tetragonal Pb2SSe (No. 123); optB88-vdW; ΔE relative to Amm2 -39.72 meV atom⁻¹
trigonal Pb3S2Se (No. 156); DFT-LDA; average volume per atom 32.3 Å3/atom
rhombohedral Fe3GaBi (No. 166), ε_biax = -0.8% in the (0001) plane; DFT (PBEsol); electronic DOS in a window of about ±0.2 eV centered on the Fermi energy 0.571 states/eV per atom; spin polarization P close to the Fermi level 9.21 %; largest on-site spin moment 2.128 μ_B
monoclinic Ta5NbN3 (No. 8), ε_biax = -1% in the (001) plane; DFT-LDA; electronic DOS in a window of about ±0.2 eV centered on the Fermi energy 0.347 states/eV per atom; E(ε) − E(0) 4.195 meV atom⁻¹; average in-plane stress (σxx + σyy)/2 (tensile > 0) -5.447 GPa
Ga4NSb3 (P-4m2); DFT (PBEsol); average volume per atom 23.3 Å3/atom
trigonal In3GaTe2Se2 (No. 156); PET-OMAD-S+D3(BJ) (machine-learned potential); incompressibility 33 GPa
NiO (nickelous oxide), nanosheet; revPBE; work function 4.75 eV
monoclinic CuGaW2O8 (No. 3), sheared by +0.75% between the [001] and [010] axes; DFT (PBEsol); E(ε) − E(0) 0.142 meV atom⁻¹; shear stress 0.572 GPa
InGa2AlO6 (R3); DFT-LDA; theoretical electronic band gap 2.34 eV
tetragonal KNbO3 (potassium metaniobate) (No. 99); GW (G₀W₀@PBE); theoretical minimum direct band gap 3.585 eV
In2Al4N5P (P3m1); rev-vdW-DF2; lattice parameter a 3.163 Å; c-axis length 19.03 Å; ρ_calc 4.417 g/cc; average nearest-neighbor distance ⟨dNN⟩ 1.990 Å
W2AgPt (Pmm2); WC (remark: doubtful: it includes the strain energy of another functional's geometry); formation energy from the elements 0.21 eV per atom
rhombohedral Mo4CoNi (No. 166), P = 3 GPa; DFT (PBE); lattice parameter a 4.349 Å; c-axis length 16.82 Å; ρ_calc 9.070 g/cc; average nearest-neighbor distance ⟨dNN⟩ 2.320 Å; min. Mo–1NN distance 2.294 Å; longest Mo bond length in the first coordination shell 2.709 Å
hexagonal NbB2 (niobium diboride) (No. 194), P = 8 GPa; DFT (PBEsol); lattice parameter a 3.010 Å; c-axis length 14.45 Å; ρ_calc 6.708 g/cc; average nearest-neighbor distance ⟨dNN⟩ 1.939 Å; mean distance d_avg of the 10 nearest atoms from the Nb site 2.387 Å; vs observed: NbB2 (hexagonal, P6/mmm) at ambient pressure: density = 6.98 g/cm³
zinc-blende ZnSe (No. 216); PET-MAD-S 1.6+D3(BJ) (machine-learned potential); G_Hill 30.53 GPa; aggregate Young's modulus Y (VRH) 78.91 GPa; second-order elastic constant C11 89.06 GPa; second-order elastic constant C12 50.52 GPa; second-order elastic constant C44 41.55 GPa; vs observed: shear modulus = 29.1 GPa, Young's modulus = 67 GPa (polycrystal, standard CVD), C11 = 87.2 GPa (zinc blende), C12 = 48.8 GPa (cubic ZnS structure), C44 = 39.84 GPa (zinc blende)
Ca2NBr (R-3m), +2.25% biaxial strain in the (0001) plane, other dimensions held; DFT (PBE); theoretical minimum direct band gap 2.443 eV